DFT results

Calculations on Sn4SiGe5 (R3m) with GFN1-xTB (tight binding) yield a Hill shear modulus of 19.21 GPa, a Young's modulus (Voigt–Reuss–Hill average) of 51.99 GPa, a C11 of 81.75 GPa, a C12 of 47.02 GPa, a C13 of 42.39 GPa and a C33 of 105.5 GPa.